According to DFT-PBE, CdSnSSe [P4/mmm, #123] (remark: without LO-TO splitting) has a highest zone-center phonon frequency of 146 cm-1. At the DFT-PBEsol level, ScInO3 [R3c, #161] (at 3 GPa) shows a lattice constant a of 5.387 Å, a lattice constant c of 14.32 Å, a density of 5.753 g/cm³, a mean distance to the nearest neighbour of 2.063 Å, a shortest distance from Sc to its first shell of neighbours of 2.050 Å and a longest distance from Sc to its first shell of neighbours of 2.181 Å. At the PET-MAD-S 1.6 (machine-learned potential) level, V2Se8I [I422, #97] (-0.75% uniaxial strain along [110]) shows a volume of 27 Å³/atom. At the DFT-PBE level, Te8Se [C2, #5] shows a volume of 34 Å³/atom.